| Compound | Symmetry | Case | Theory | Remark | Result |
|---|---|---|---|---|---|
| H2NiO2 | P-3m1 | free-standing 2D crystal, 2L | r2SCAN+rVV10 | - | hole conductivity effective mass (directional harmonic mean) 1.124 mₑ; largest on-site spin moment 1.688 Bohr magnetons |
| MgCdSn2O6 | Cm | - | LDA | doubtful | hole conductivity effective mass (directional harmonic mean) 4.342 mₑ |
| GeBiSbTe4 | R3m | - | optB88-vdW | - | hole conductivity effective mass (directional harmonic mean) 0.061 mₑ |
| IrSbS | Pmn21 | - | revPBE | - | hole conductivity effective mass (directional harmonic mean) 0.527 mₑ |